Simulation summary

When rock-salt indium nitride(001) in Fm3̄m (9.3-Å-thick slab) is calculated with DFT-PBEsol, the mean distance to the nearest neighbour is 2.306 Å, the distance between the film's outermost nuclei is 6.950 Å and the shortest distance between two atoms is 2.302 Å.
We ran DFT-PBE on La₂FeAlO₆(112̄0) in R3̄ (11.1-Å-thick slab) (remark: not the ground state) and found that its mean distance to the nearest neighbour is 2.002 Å, its distance between the film's outermost nuclei is 10.27 Å and its shortest distance between two atoms is 1.828 Å.
We ran DFT-PBE on zirconium monosulfide(110) in P4/nmm (5.1-Å-thick slab) and found that its mean distance to the nearest neighbour is 2.587 Å, its distance between the film's outermost nuclei is 3.156 Å and its shortest distance between two atoms is 2.587 Å.
We ran DFT-PBEsol on platinum dibismuthide(100) in I4/mmm (5.1-Å-thick slab) and found that its mean distance to the nearest neighbour is 2.851 Å, its distance between the film's outermost nuclei is 2.996 Å and its shortest distance between two atoms is 2.797 Å.
We ran DFT-PBE on VCoSi(100) in Pnma (11.9-Å-thick slab) and found that its mean distance to the nearest neighbour is 2.338 Å, its distance between the film's outermost nuclei is 11.72 Å and its shortest distance between two atoms is 2.244 Å.
When PbSnTe₂(010) in C2/m (6.9-Å-thick slab) is calculated with DFT-PBE, the mean distance to the nearest neighbour is 3.140 Å, the distance between the film's outermost nuclei is 4.521 Å and the shortest distance between two atoms is 3.102 Å.
We ran DFT-PBE on epsilon-dititanium nitride(100) in P4₂/mnm (5.0-Å-thick slab) and found that its mean distance to the nearest neighbour is 2.021 Å, its distance between the film's outermost nuclei is 3.745 Å and its shortest distance between two atoms is 1.977 Å.
We ran DFT-PBEsol on BaCa₂F₆(101̄0) in P3̄m1 (10.5-Å-thick slab) and found that its mean distance to the nearest neighbour is 2.289 Å, its distance between the film's outermost nuclei is 9.773 Å and its shortest distance between two atoms is 2.087 Å.
When the (010) surface of Mg5Cd in C2/m (4.8 Å film) is calculated with DFT-PBE, the mean distance to the nearest neighbour is 3.049 Å, the distance between the film's outermost nuclei is 3.060 Å and the shortest distance between two atoms is 3.035 Å.
When AlBN₂(112̄0) in P3m1 (10.0-Å-thick slab) is calculated with DFT-PBEsol, the mean distance to the nearest neighbour is 1.598 Å, the distance between the film's outermost nuclei is 8.859 Å and the shortest distance between two atoms is 1.442 Å.
We ran DFT-PBE on ordered K₀.₈Na₀.₂Cl(112̄0) in R3̄m (6.6-Å-thick slab) and found that its mean distance to the nearest neighbour is 3.021 Å, its distance between the film's outermost nuclei is 4.480 Å and its shortest distance between two atoms is 2.769 Å.
We ran DFT-PBE on Fe₃PtNi₂(100) in Cmmm (5.5-Å-thick slab) and found that its mean distance to the nearest neighbour is 2.497 Å, its distance between the film's outermost nuclei is 3.746 Å and its shortest distance between two atoms is 2.437 Å.
We ran DFT-PBE on Fe₂CoNi(110) in P4/mmm (6.2-Å-thick slab) and found that its mean distance to the nearest neighbour is 2.411 Å, its distance between the film's outermost nuclei is 4.184 Å and its shortest distance between two atoms is 2.354 Å.
We ran DFT-PBEsol on the (010) surface of Ga3PAs2 in Imm2 (11.8 Å film) and found that its mean distance to the nearest neighbour is 2.380 Å, its distance between the film's outermost nuclei is 10.36 Å and its shortest distance between two atoms is 2.328 Å.
We ran DFT-PBE on Pt2Mo-type VNi₂(010) in Immm (5.3-Å-thick slab) and found that its mean distance to the nearest neighbour is 2.491 Å, its distance between the film's outermost nuclei is 3.519 Å and its shortest distance between two atoms is 2.473 Å.
When lithium aluminate(001) in P4₁2₁2 (6.3-Å-thick slab) is calculated with DFT-PBE, the mean distance to the nearest neighbour is 1.747 Å, the distance between the film's outermost nuclei is 4.945 Å and the shortest distance between two atoms is 1.678 Å.